Simulation summary

Compound, Symmetry, System, Method, Result
Mg4YCu, Cmmm, "Cd substituting for Mg (site 2 of 6), 1 in 32", MS0, density of states within about 0.4 eV of the Fermi level 0.507 states/eV per atom
tetragonal Ga1 Ge3 Ni4 Sc2, P-4m2, "In at the Ge position (InGe) (4-fold site), 1 in every 12 substituted", r2SCAN, density of states within about 0.4 eV of the Fermi level 0.616 states/eV per atom
MnAu7, I4/mmm, "neutral Mn interstitial, 32-atom cell", optPBE-vdW, density of states within about 0.4 eV of the Fermi level 0.396 states/eV per atom; spin polarisation near the Fermi level -4.35 %; net spin moment of the cell 3.945 μB; largest spin moment on one atom 3.889 μB
Ti2GaC MAX phase, -, "Mo at the Ti position (MoTi), 1 in every 16 substituted", PBEsol, density of states within about 0.4 eV of the Fermi level 0.379 states/eV per atom
tetragonal Ca1 In1 Mg1, P4/nmm, "Sn at the Mg position (SnMg), 1 in every 16 substituted", mTASK, density of states within about 0.4 eV of the Fermi level 0.387 states/eV per atom
orthorhombic B3 C5 Ce3 U1, Pmm2, -, HSE06, density of states within about 0.4 eV of the Fermi level 0.372 states/eV per atom
rhombohedral Mg4 N8 Ta3 Ti1, R-3m, -, OFR2, density of states within about 0.4 eV of the Fermi level 0.279 states/eV per atom
monoclinic C1 Ge5 Si2, Cm, -, PBEsol, density of states within about 0.4 eV of the Fermi level 0.081 states/eV per atom